{"formula": "BiSnIn2Au(11-20)", "sg": "P3m1", "case": "9.0 Å slab", "xc": "TM", "remark": "doubtful", "density of states within about 0.2 eV of the Fermi level [states/eV per atom]": 0.419}
{"formula": "HfFeMnSi2(100)", "sg": "I-4m2", "case": "3.7 Å slab", "xc": "PBEsol", "density of states within about 0.2 eV of the Fermi level [states/eV per atom]": 0.601, "spin polarisation near the Fermi level [%]": -16.92, "largest spin moment on one atom [μB]": 2.113}
{"formula": "CrGeO4(110)", "sg": "I41md", "case": "6.6 Å slab", "xc": "r2SCAN+rVV10", "density of states within about 0.2 eV of the Fermi level [states/eV per atom]": 0.311, "spin polarisation near the Fermi level [%]": 100, "largest spin moment on one atom [μB]": 2.306}
{"formula": "Zn2Hg4Se3Te2S", "sg": "Cm", "xc": "PET-MAD-S 1.6 (machine-learned potential)", "highest zone-centre vibration of the computed cell [cm⁻¹]": 257.4, "energy of mixing from Hg4Zn2Se3Te3 and Hg4Zn2Se3S3 in the P3m1 structure [meV/atom]": 5.800}
{"formula": "V2ZrGe2", "sg": "P4/mbm", "xc": "LDA", "density of states within about 0.4 eV of the Fermi level [states/eV per atom]": 0.721}
{"formula": "PdPt6Ca3B2", "sg": "C2/m", "case": "neutral Ca monovacancy (20-fold site), supercell size: 36 atoms, reference: pure elements", "xc": "r2SCAN+SOC", "remark": "doubtful: it includes the strain energy of another functional's geometry", "formation energy [eV]": 3.0}
{"formula": "ScZrS3", "sg": "P-6c2", "xc": "r2SCAN", "bulk modulus [GPa]": 49}
{"formula": "Cd2HgZn3S6", "sg": "P3m1", "case": "Cl substituting for S (next to 1 Hg and 3 Zn), 1 in 18", "xc": "r2SCAN+D3(BJ)-ATM", "remark": "doubtful: it includes the strain energy of another functional's geometry", "substitution energy [eV]": 1.1}
{"formula": "ordered TaW0.5Mo0.5", "sg": "Fm-3m", "case": "vanadium atom occupying a Mo lattice site, site fraction 1/8", "xc": "r2SCAN", "lattice constant a [Å]": 6.436, "mean distance from the doped site to its 8 nearest neighbours [Å]": 2.790, "change in volume per atom [%]": -0.281}
{"formula": "BiV2", "sg": "I4/mmm", "xc": "r2SCAN", "volume [Å³/atom]": 19}
{"formula": "ScOsGe", "sg": "P-62m", "xc": "HSEsol", "calculated band gap [eV]": 0.0}
{"formula": "GaIn5Sb6(100)", "sg": "C2", "case": "6.8 Å slab", "xc": "PBEsol+D3(BJ)", "electron affinity [eV]": 4.2}
{"formula": "VCa3N3(001)", "sg": "Cmcm", "case": "12.5 Å slab", "xc": "HSE06", "electron affinity [eV]": 2.3}
{"formula": "ordered Hf0.5Zr1.5N(010)", "sg": "Amm2", "case": "3.8 Å slab", "xc": "r2SCAN", "mean distance to the nearest neighbour [Å]": 2.196, "distance between the film's outermost nuclei [Å]": 2.847, "shortest distance between two atoms [Å]": 2.176}
{"formula": "Zn5S2SeTe2", "sg": "Cm", "case": "(010) surface, 4.0 Å film", "xc": "HSE06", "surface energy [J/m2]": 0.2}
{"formula": "Ga3NPSb", "sg": "Cm", "xc": "r2SCAN", "formation energy [eV/atom]": -0.2}
{"formula": "Si5GeSn4", "sg": "I-4m2", "case": "neutral Sn vacancy (site 2 of 2), 30-atom cell, from the pure elements", "xc": "HSE06", "remark": "doubtful: it includes the strain energy of another functional's geometry", "formation energy [eV]": 2.6}
{"formula": "Ti4O5", "sg": "I4/m", "case": "Sn atom occupying a Ti lattice site, site fraction 1/16", "xc": "HSE06", "remark": "doubtful: the cell isn't fully relaxed", "substitution energy [eV]": 5.7}
{"formula": "Al4Co2Rh", "sg": "R-3m", "xc": "BEEF-vdW", "density of states within about 0.4 eV of the Fermi level [states/eV per atom]": 0.580}
{"formula": "ZnZr4Sb", "sg": "P4/mcc", "xc": "PET-MAD-S 1.6 (machine-learned potential)", "elastic constant C44 [GPa]": 69.28, "Poisson's ratio (Hill average)": 0.284, "longitudinal speed of sound in a polycrystal [km/s]": 4.834, "transverse speed of sound in a polycrystal [km/s]": 2.657, "elastic Debye temperature [K]": 316.7}
{"formula": "NaCuF3 (sodium copper trifluoride)", "sg": "Pnma", "xc": "PBEsol", "remark": "doubtful: it relaxed to a cell whose proportions differ from the given one's by over 8%", "formation energy [eV/atom]": -2.0}
{"formula": "In3GaSc2P6", "sg": "C222", "xc": "r2SCAN", "formation energy [eV/atom]": -0.6}
{"formula": "Ti4C2AsSe", "sg": "P-6m2", "case": "neutral Ti monovacancy (site 2 of 2), supercell size: 32 atoms, reference: pure elements", "xc": "LAK", "remark": "doubtful: it includes the strain energy of another functional's geometry", "formation energy [eV]": 4.7}
{"formula": "CdMgGe2P4", "sg": "I-4", "case": "Zn atom occupying a Cd lattice site, site fraction 1/5", "xc": "HSE06", "calculated widest gap near the Fermi level [eV]": 2.157, "calculated gap between filled and empty levels [eV]": 2.157}
{"formula": "gamma-magnesium orthogermanate", "case": "Ag atom occupying a Mg lattice site, site fraction 1/16", "xc": "LDA", "net spin moment of the cell [μB]": 0.999, "largest spin moment on one atom [μB]": 0.406}
{"formula": "Ga2Ni3Ba(001)", "sg": "P-1", "case": "13.9 Å slab", "xc": "PBEsol", "calculated band gap [eV]": 0.0}
{"formula": "SnPb2SSe2", "sg": "I4/mmm", "xc": "PBEsol", "volume [Å³/atom]": 27}
{"formula": "CoW(10-10)", "sg": "P63/mmc", "case": "12.4 Å slab", "xc": "PBEsol", "calculated band gap [eV]": 0.0}
{"formula": "RuIr", "sg": "Pmma", "xc": "HSE06", "calculated band gap [eV]": 0.0}
{"formula": "Mo2VTaO11", "sg": "R3m", "case": "sheet, 1-layer", "xc": "HSE06+D3", "cleavage energy [J/m2]": 0.4}
{"formula": "CuPd3Fe", "sg": "Cmcm", "xc": "EAM (force field)", "remark": "without LO-TO splitting", "highest zone-center phonon frequency [cm-1]": 232}
{"formula": "Hg4Cd12PS15", "sg": "Imm2", "xc": "TM", "remark": "doubtful", "largest spin moment on one atom [μB]": 0.080}